Calculated properties

When a neutral La interstitial in La8Ge5Sb (I-4) (28-atom cell) is calculated with hybrid DFT (HSE06), the mean density of states in a window of roughly ±0.4 eV centred on EF is 0.550 states/eV per atom. When a neutral S vacancy (site 1 of 4) in NbMoS2Se2 (Pm) (24-atom cell) is calculated with BEEF-vdW, the mean density of states in a window of roughly ±0.4 eV centred on EF is 0.512 states/eV per atom. When a Nb atom occupying a Sc lattice site (12-fold site) in Sc6Sn2Si (P31m, no. 157) (substitution level 1/18) is calculated with SOGGA, the mean density of states in a window of roughly ±0.4 eV centred on EF is 1.260 states/eV per atom. When a neutral Ti vacancy in TiTaNi2Si2 (Amm2) (24-atom cell) is calculated with DFT (r2SCAN), the mean density of states in a window of roughly ±0.4 eV centred on EF is 0.642 states/eV per atom. We ran DFT (r2SCAN) on neutral antisite Cu on the Mo sublattice in MoCu2Al6 (P-3m1, no. 164) (simulation box of 36 atoms) and found that its mean density of states in a window of roughly ±0.4 eV centred on EF is 0.362 states/eV per atom. When La4InGe (P21/m) is calculated with HSEsol, the mean density of states in a window of roughly ±0.4 eV centred on EF is 0.830 states/eV per atom. When a Pd atom occupying a Si lattice site in TiSi2 (P3212, no. 153) (substitution level 1/18) is calculated with DFT (r2SCAN), the mean density of states in a window of roughly ±0.4 eV centred on EF is 0.472 states/eV per atom. We ran hybrid DFT (HSE06) on Ag2Cu3NiSn2 (Pmm2) and found that its mean density of states in a window of roughly ±0.4 eV centred on EF is 0.275 states/eV per atom. When Ti2TaRu4Al (R3m, no. 160) is calculated with vdW-DF-cx, the mean density of states in a window of roughly ±0.4 eV centred on EF is 0.182 states/eV per atom. We ran hybrid DFT (HSE06) on a Mo atom occupying a W lattice site in Nb5WC3 (P3m1, no. 156) (substitution level 1/4) and found that its mean density of states in a window of roughly ±0.4 eV centred on EF is 0.293 states/eV per atom. We ran DFT (r2SCAN) on a neutral B interstitial defect in Fe2Co3Pd3 (P-4m2, no. 115) (simulation box of 32 atoms) and found that its mean density of states in a window of roughly ±0.4 eV centred on EF is 0.574 states/eV per atom, its spin polarization P close to the Fermi level is -55.89 %, its cell spin magnetic moment is 49.78 μ_B and its largest on-site spin moment is 3.362 μ_B. We ran vdW-DF-cx on WO2 (Pbcn, no. 60) and found that its mean density of states in a window of roughly ±0.4 eV centred on EF is 0.304 states/eV per atom. When a N atom occupying an O lattice site (next to 1 Ru) in Ba3Ru2BiO9 (P-3m1, no. 164) (substitution level 1/18) is calculated with optB88-vdW, the mean density of states in a window of roughly ±0.4 eV centred on EF is 0.570 states/eV per atom. We ran DFT (r2SCAN) on a neutral Se vacancy in Sc10As3Se3 (P-62m, no. 189) (simulation box of 32 atoms) and found that its mean density of states in a window of roughly ±0.4 eV centred on EF is 0.786 states/eV per atom. We ran DFT-PBEsol on a neutral Cu vacancy in Mg3Y3Cu2Ga (P31m, no. 157) (simulation box of 27 atoms) and found that its mean density of states in a window of roughly ±0.4 eV centred on EF is 0.748 states/eV per atom. We ran hybrid DFT (HSE06) on a neutral Rh interstitial in Y6RhTe2 (P31m, no. 157) (simulation box of 27 atoms) and found that its mean density of states in a window of roughly ±0.4 eV centred on EF is 0.715 states/eV per atom.